At the HSE06 (relaxed in HSE06) level, interstitial N$_{2}$ in amorphous Ga-Zn-O (Ga:Zn = 1:5) (adjacent to a void, where the charge 0 state is an N$_{2}$ molecule with no metal bound to either N, Fermi energy at the conduction band edge, relative to gaseous N$_{2}$) (remark: a learned potential made the glass; not checked against measurements; without dispersion; one site in one model) shows a formation energy (charge 0) of 1.43 eV.

At the LAK ΔSCF on r2SCAN geometries level, a Zn atom (neighbours O at 1.92, 1.93 and 2.01 Å; H at 1.66 Å; nearest metal Zn at 2.93 Å; 1.66 Å from the defect) at interstitial H (charge -1; as H on metal; nearest metals Zn at 1.7 Å, Zn at 1.7 Å, Ga at 2.8 Å, Zn at 3.4 Å and Ga at 3.5 Å) in amorphous InGaZnO$_{4}$ (a-InGaZnO$_{4}$) (remark: not checked against measurements; a learned potential made the glass; usually not the lowest form at this charge; includes a lasting rearrangement of the glass; without the cell's charged background, about 0.2 eV higher per unit of positive charge) shows a core-level Zn 2p binding-energy shift (relative to its element's mean in the defect-free film) of -0.31 eV.

According to r2SCAN+rVV10, an Mn_6 cluster adsorbed on the α-cristobalite SiO$_{2}$(101) surface at a coverage of 4.9 single silanols/nm² (lowest total energy among the structures sampled, no cluster-surface reaction) (remark: this method missed its lab check; may include a change of the surface itself; a much lower form may have been missed; rests on an intact structure that is metastable against reacting with the surface; the program warned about an electronic state; its magnetic state differs between methods) has an energy to detach one atom as an isolated adatom of 1.43 eV.

At the rev-vdW-DF2 with HSE06 band edges level, an interstitial phosphorus atom (P$_{i}$) in rhombohedral MoS$_{2}$ (each chemical potential set to the energy per atom of the pure element) (remark: a lower state may be missing; not checked against measurements) shows a formation energy with Fermi level in mid gap of 2.67 eV and a most stable charge with Fermi level in mid gap of -1 e.

At the r²SCAN level, a phosphorus-on-nitrogen substitution paired with an interstitial hydrogen atom (P$_{N}$–H$_{i}$) in GaN (charge -1, Cs symmetry, local vibrational mode: the highest of 3, mainly a stretch of Ga-H) shows a harmonic wavenumber of 1810 cm-1 and a harmonic wavenumber (D in place of the defect's H) of 1293 cm-1.

According to one-shot HSE06 on r2SCAN+rVV10 orbitals and geometries, a polar o-phase (Pca21) HfO$_{2}$ (011) film with 8 layers of metal ions and vacuum on both sides (polar axis c, with 1 × (O²⁻ added on the positive face and O²⁻ taken off on the negative face) per 37 Å² cell) (remark: not checked against measurements; includes the effect of the field from its faces' net charge; it may have no barrier to the lower form; only metastable) has an excess energy per surface area (mean of both faces, relative to the crystal) of 1.768 J/m² and an energy relative to the bulk monoclinic (P21/c) phase of 584.2 meV per cation.

According to HSE, a boron-on-silicon substitution paired with the carbon vacancy (BSi–VC) in 4H-SiC (No. 186) (hexagonal C site plus cubic (k) Si site, M(q = 0) = 1 μ_B, M(q = -1) = 0 μ_B) (remark: such energies were too low in their lab check) has a vertical emission energy if radiative (electron capture at charge 0) of 0.10 eV, a vertical photoionization energy (electron release from charge -1) of 0.98 eV, a vertical emission energy if radiative (hole capture at charge -1) of 2.16 eV and a vertical photoionization energy (hole release from charge 0) of 3.04 eV.

At the RPBE//r2SCAN+rVV10 level, the removal of one surface atom as RuF5(g) on initially bare Ru(0001), after adsorbing 11.9 F per nm² (0.76 nm² cell) (remark: not checked against measurements; an upper bound) shows a removal energy (at the easiest site found, with any ligands taken from the surface) of 3.72 eV.